{"compound": "gaseous ZrS2⁺", "system": "doublet, cation of: zirconium disulfide", "method": "ωB97X-D3(BJ)", "Zr(center)–S(ligand) distance [Å]": 2.192, "θ_S-Zr-S [deg]": 88}